First-principles data

According to PBE0-D3(BJ) on r2SCAN+rVV10 geometries, the reaction C=C + HF → C(F)-CH of one molecule with one C=C bond in hydrogenated amorphous carbon (a-C:H) with 36% H (modelled as C96H54) (at one 1.32 Å bond picked as typical, with the attacked C bonded to 3 C, and the double bond's other C to 3 C at angles of 116° and 126° to the bond) (remark: barely checked against measurements; the glass is a bond-switching model; probably about 0.2 eV too low, to judge by coupled cluster on molecules) has a relative TS energy ΔE_TS (w.r.t. the gas-phase reactant and guest-free glass) of 2.01 eV and an energy barrier relative to the most stable pre-reaction complex at the bond of 2.47 eV.
At the optB88-vdW//r2SCAN+rVV10 level, the reaction O-H* + Ru(EtCp)2 → O-Ru(EtCp)* + EtCpH (Ru(EtCp)2 = bis(ethylcyclopentadienyl)ruthenium) at a full inhibitor layer of ethanol (bound by EtOH + OH* → C2H5O* + H2O; 5.9 per nm²), less one molecule per cell, on a-HfO2 slab with 6.7 surface OH per nm² (supercell area of 1.19 nm²) (remark: not checked against measurements; an unconfirmed saddle; one patch of a glass that a learned potential made) shows an apparent barrier (transition state vs. separated reactants) of 1.37 eV, an activation energy E_a referenced to the adsorbed state of 2.53 eV and a ΔE‡ shift of the TS level by the inhibitor (inhibited − uninhibited, best site on each) of 0.97 eV.